| formula | symmetry | system | measured | functional | result |
|---|---|---|---|---|---|
| Hf2TaS5Se | P3m1 | - | - | PBE+D3(BJ) | lattice constant a 3.527 Å; lattice constant c 17.45 Å |
| MgCd2ZnS2O2 | Amm2 | Cl substitutional on S (next to 2 Zn), 1 out of 8 | - | PBE | lattice constant a 3.811 Å; lattice constant b 8.895 Å; lattice constant c 9.453 Å; mean distance from the doped site to its 2 nearest neighbours 2.449 Å; change in volume per atom 2.267 % |
| InGa2AlSb4 | R3m | - | - | r2SCAN | lattice constant a 4.419 Å; lattice constant c 43.39 Å |
| YScGa4N6 | Cm | - | - | PBE | lattice constant a 5.861 Å; lattice constant b 10.18 Å; lattice constant c 5.274 Å; β of the conventional cell 90.13 ° |
| Cr2MnO4 | I41/amd | Al substitutional on Mn, 1 out of 4 | - | PBEsol | lattice constant a 5.858 Å; lattice constant c 8.321 Å; mean distance from the doped site to its 4 nearest neighbours 1.823 Å; change in volume per atom -1.724 % |
| WReO6 | P4/mmm | Ta substituting for W, 1 in 4 | - | PBEsol | lattice constant a 5.374 Å; lattice constant c 3.797 Å; mean distance from the doped site to its 6 nearest neighbours 1.951 Å; change in volume per atom 0.948 % |
| AlSb | Cmc21 | +0.5% biaxial strain in the (11-20) plane | - | PBEsol | lattice constant a 4.335 Å; lattice constant b 7.570 Å; lattice constant c 7.196 Å |
| SnSiO4 | Pmn21 | - | - | PBEsol | lattice constant a 2.963 Å; lattice constant b 9.105 Å; lattice constant c 4.429 Å; density 5.859 g/cm³; mean distance to the nearest neighbour 1.861 Å; mean distance from Si to its 6 nearest neighbours 1.840 Å |
| LaH2F | P6/mmm | - | - | PBEsol | lattice constant a 4.142 Å; lattice constant c 4.620 Å; density 3.869 g/cm³; mean distance to the nearest neighbour 2.351 Å; shortest distance between two atoms 2.310 Å |
| BaCa2PAs | P4mm | - | - | PBE | lattice constant a 5.040 Å; lattice constant c 7.222 Å |
| K2HCl | R-3m | - | - | PBE | lattice constant a 4.270 Å; lattice constant c 21.04 Å; density 1.719 g/cm³; mean distance to the nearest neighbour 2.981 Å; shortest distance between two atoms 2.934 Å |
| fcc Au | - | Pd at a substitutional site, 1 out of 27 | - | PBEsol | lattice constant a 4.095 Å; mean distance from the doped site to its 12 nearest neighbours 2.878 Å; change in volume per atom -0.640 % |
| Ge3SiO8 | C2/m | - | - | PBEsol | lattice constant a 8.739 Å; lattice constant b 5.690 Å; lattice constant c 4.385 Å |
| Ge4H | - | atomically thin sheet | - | PBEsol | lattice constant a 4.021 Å; height between the outermost atoms 13.69 Å |
| SrTiO3 | P4/mmm | Y substitutional on Sr, +1% (001) epitaxial strain, dopant fraction 1/6 | - | PBE | lattice constant a 3.981 Å; lattice constant c 3.869 Å; mean distance from the doped site to its 12 nearest neighbours 2.730 Å; change in volume per atom -1.223 % |
| MgCd2S2Se | Cm | P substitutional on S (next to 3 Cd and 1 Mg), -2.4% biaxial strain in the (11-20) plane (indexed on the ordered cell), 1 in 8 | - | PBEsol | lattice constant a 7.006 Å; lattice constant b 4.260 Å; lattice constant c 9.888 Å; mean distance from the doped site to its 4 nearest neighbours 2.473 Å; change in volume per atom 0.252 % |
| GeSi5C5Sn | P3m1 | - | - | PBE | lattice constant a 3.251 Å; lattice constant c 16.77 Å |
| rutile TiO2 | P42/mnm | P substitutional on O, 1 out of 16 | - | r2SCAN | lattice constant a 4.810 Å; lattice constant c 2.961 Å; mean distance from the doped site to its 3 nearest neighbours 2.389 Å; change in volume per atom 9.265 % |
| W2S3Te | R3m | vanadium substitutional on W (next to 3 S and 3 Te), 1 out of 8 | - | PBE+D3(BJ) | lattice constant a 3.242 Å; lattice constant c 37.13 Å; mean distance from the doped site to its 6 nearest neighbours 2.505 Å; change in volume per atom -0.672 % |
| TaNbS4 | - | atomically thin sheet | - | PBE | lattice constant a 3.383 Å; lattice constant b 5.859 Å; mean distance to the nearest neighbour 2.478 Å; height between the outermost atoms 3.071 Å; mean distance from Ta to its 6 nearest neighbours 2.476 Å |
| Pt2Pd4Si3 | Amm2 | - | - | r2SCAN | lattice constant a 3.614 Å; lattice constant b 11.18 Å; lattice constant c 6.398 Å |
| antifluorite K2Se | - | - | a = 7.676 Å (antifluorite), density 2.29 g/cm³ | PBE | lattice constant a 7.724 Å; density 2.265 g/cm³; mean distance to the nearest neighbour 3.345 Å; mean distance from K to its 4 nearest neighbours 3.345 Å |
| Sb6S2Se3Te4 | P1 | I substituting for Te (site 4 of 4), 1 in 8 | - | PBE+D3(BJ) | lattice constant a 4.124 Å; lattice constant b 9.937 Å; lattice constant c 10.82 Å; mean distance from the doped site to its 6 nearest neighbours 3.207 Å; change in volume per atom 1.179 % |
| MgZn4S3Se2 | R3m | Cl substitutional on S (next to 1 Mg and 3 Zn), Cl doping level: 16.7% | - | PBE | lattice constant a 3.984 Å; lattice constant c 49.97 Å; mean distance from the doped site to its 4 nearest neighbours 2.725 Å; change in volume per atom 3.563 % |